DFT results

DFT (r2SCAN) run on low-density a-InGaZnO4 (ρ = 4.75 g/cm³), O atom (bonded to 1 In and 3 Zn at 1.92 to 2.27 Å), pristine, quenched model 4 (remark: such values missed their lab check; a learned potential made the glass) finished: electric quadrupole coupling constant C_Q of the O-17 nucleus = -0.60 MHz, asymmetry parameter of the nuclear quadrupole interaction = 0.66